Calculated properties

VW2 in I4/mmm by PBEsol => density of states within about 0.2 eV of the Fermi energy 0.434 states/eV per atom, mean magnitude of the group velocity on the Fermi surface 7.124 10⁵ m/s
YNiCu in Pmma by PBEsol => density of states within about 0.2 eV of the Fermi energy 0.654 states/eV per atom
hafnium palladium arsenide (Hf2PdAs4) in P-4m2, +2.25% shear strain between [110] and [001] by TPSS => density of states within about 0.2 eV of the Fermi energy 0.350 states/eV per atom
CaTiPt6 intermetallic in P4/mmm by r2SCAN => density of states within about 0.2 eV of the Fermi energy 0.703 states/eV per atom
W4AlGeC2 in P-6m2 by PBEsol => density of states within about 0.2 eV of the Fermi energy 0.560 states/eV per atom, Voigt–Reuss–Hill shear modulus 98.39 GPa, VRH-averaged elastic modulus E 258.1 GPa, elastic stiffness coefficient c11 333.9 GPa, elastic stiffness coefficient c12 119.0 GPa, elastic stiffness coefficient c13 203.9 GPa
titanium bismuth antimonide (Ti2BiSb3) in Fmm2 by WC => density of states within about 0.2 eV of the Fermi energy 0.373 states/eV per atom
BaAg2GeSi in I4mm by r2SCAN-L => density of states within about 0.2 eV of the Fermi energy 0.379 states/eV per atom
La2Cu2Cd in Immm by PBEsol => density of states within about 0.2 eV of the Fermi energy 0.775 states/eV per atom
PtCo3Ag3Cu intermetallic in P-4m2 by LAK => density of states within about 0.2 eV of the Fermi energy 0.619 states/eV per atom, spin polarisation of the electronic states near the Fermi level -65.74 %, maximum local spin moment 2.101 μB
CrPd2Ag in P4/mmm, at 8 GPa by PBEsol => density of states within about 0.2 eV of the Fermi energy 0.782 states/eV per atom, mean magnitude of the group velocity on the Fermi surface 3.081 10⁵ m/s, spin polarisation of the electronic states near the Fermi level 76.57 %, maximum local spin moment 3.110 μB, μ_orb of the most magnetic element 0.006 μB
C4 Mo2 Si1 Zr1 in P3m1, -0.5% biaxial strain in the (11-20) plane by HSE06 => density of states within about 0.2 eV of the Fermi energy 0.227 states/eV per atom
Heusler Co2MnGa in Fm-3m, -2.4% uniaxial strain along [110] by LDA (VWN) => density of states within about 0.2 eV of the Fermi energy 0.559 states/eV per atom, mean magnitude of the group velocity on the Fermi surface 1.825 10⁵ m/s, spin polarisation of the electronic states near the Fermi level 79.29 %, maximum local spin moment 2.549 μB [lab value: unstrained Co2MnGa (L21, Fm-3m): ordered moment 3 μB (for Mn)]
Hf in Im-3m by r2SCAN => density of states within about 0.2 eV of the Fermi energy 1.858 states/eV per atom, mean magnitude of the group velocity on the Fermi surface 4.017 10⁵ m/s
niobium tantalum germanide (NbTaGe) in I4/mmm by r2SCAN => density of states within about 0.2 eV of the Fermi energy 0.511 states/eV per atom, Voigt–Reuss–Hill shear modulus 56.17 GPa, VRH-averaged elastic modulus E 153.0 GPa, elastic stiffness coefficient c11 213.9 GPa, elastic stiffness coefficient c12 188.2 GPa, elastic stiffness coefficient c13 124.0 GPa
Ta3TiW2Pt2 intermetallic in I4mm by LDA => density of states within about 0.2 eV of the Fermi energy 0.793 states/eV per atom
uranium silver silicide (UAg2Si2) in I4/mmm by TASK => density of states within about 0.2 eV of the Fermi energy 0.663 states/eV per atom, spin polarisation of the electronic states near the Fermi level 70.21 %, maximum local spin moment 2.573 μB
LaAg2Al2 intermetallic in I4/mmm by SG4 => density of states within about 0.2 eV of the Fermi energy 0.635 states/eV per atom
Ta5Mn2 in C2/m by r2SCAN+rVV10 => density of states within about 0.2 eV of the Fermi energy 0.515 states/eV per atom
barium copper tin germanide (BaCu2SnGe) in I4mm by r2SCAN+SOC => density of states within about 0.2 eV of the Fermi energy 0.377 states/eV per atom
IrNi7 in Fm-3m, -1.5% uniaxial strain along [001] by PBEsol => density of states within about 0.2 eV of the Fermi energy 1.797 states/eV per atom, spin polarisation of the electronic states near the Fermi level -47.37 %, maximum local spin moment 0.775 μB, elastic strain energy 1.396 meV/atom, σ_uniaxial (tensile > 0) -2.615 GPa
HfWSe4 in P2/m, +2.25% biaxial strain in the (001) plane by r2SCAN => density of states within about 0.2 eV of the Fermi energy 0.587 states/eV per atom
cobalt aluminum silicide (Co4Al3Si) in R3 by r2SCAN+rVV10 => density of states within about 0.2 eV of the Fermi energy 0.752 states/eV per atom
TiNi2Ga in P4/mmm by PBEsol => density of states within about 0.2 eV of the Fermi energy 0.795 states/eV per atom, mean magnitude of the group velocity on the Fermi surface 2.678 10⁵ m/s
sodium lithium chromium oxide (NaLi2CrO4) in I-42m by TASK => density of states within about 0.2 eV of the Fermi energy 0.396 states/eV per atom, spin polarisation of the electronic states near the Fermi level 100 %, maximum local spin moment 1.091 μB